Computed values

HSE06 predicts that Mn on Ti's site in rutile TiO2 (P42/mnm) (charge 0, spin 3/2, about D2h symmetry, nucleus: Mn with 6 O at 1.90 to 1.93 Å, part of the defect and with the most spin) (remark: transition-metal guests' couplings missed their lab check; the orbital term is left out, and may be large) has a ⁵⁵Mn principal hyperfine coupling constant of smallest magnitude of -122 MHz, a ⁵⁵Mn principal hyperfine coupling constant of intermediate magnitude of -131 MHz, a ⁵⁵Mn principal hyperfine coupling constant (largest in magnitude) of -132 MHz and a ⁵⁵Mn A_iso (core-polarisation contribution) of -254 MHz. HSE06 predicts that the (Mn(Ga)–Ge(Ga)) defect complex in wurtzite gallium nitride (charge +1, spin 2, about C1 symmetry, nucleus: Mn with 4 N at 1.92 to 2.08 Å, part of the defect and with the most spin) (remark: transition-metal guests' couplings missed their lab check; the orbital term is left out, and may be large) has a ⁵⁵Mn principal hyperfine coupling constant of smallest magnitude of -48.0 MHz, a ⁵⁵Mn principal hyperfine coupling constant of intermediate magnitude of -85.9 MHz, a ⁵⁵Mn principal hyperfine coupling constant (largest in magnitude) of -146 MHz and a ⁵⁵Mn A_iso (core-polarisation contribution) of -237 MHz.